First-principles data

crystal; symmetry; method; result
Co3AlSi5; Imm2, no. 44; r²SCAN; "width of the hyperbolic range of photon energy 0.00 eV; chroma C* 13; lightness L* 64; redness a* 13; yellowness b* 3; least plasma energy over polarisations 5.20 eV"
Sc5Pt2Sb; I4/mcm, no. 140; r²SCAN; "width of the hyperbolic range of photon energy 0.00 eV; chroma C* 10; lightness L* 71; redness a* 9; yellowness b* 5; least plasma energy over polarisations 1.57 eV"
TaMnPd6; P4/mmm, no. 123; r²SCAN; "width of the hyperbolic range of photon energy 0.00 eV; chroma C* 2; lightness L* 84; redness a* -2; yellowness b* 1; least plasma energy over polarisations 2.47 eV"
TaRuP; Pnma; r²SCAN; "width of the hyperbolic range of photon energy 0.00 eV; chroma C* 2; lightness L* 79; redness a* 1; yellowness b* 1; ratio of the second-greatest to the greatest of the three principal plasma energies 1"